Calculated properties

PET-MAD-S 1.6 (machine-learned potential) gives a (110)-oriented surface of La-Th-Zn compound LaTh3Zn2 (space group No. 42) (9.7 Å slab) a surface energy of 1.1 J m-2. r²SCAN gives Si3Ge2Sn (space group P3m1) a lattice parameter along the a axis of 4.034 Å and a length of lattice vector c of 9.876 Å. LDA predicts that a sheet of PbMnCl2I2 (space group P2/m) (2 layers) has a maximum local spin moment of 4.277 Bohr magnetons. PBE predicts that La4Al3FeO12 (space group Im-3m) has a volume of 11 Å3/atom.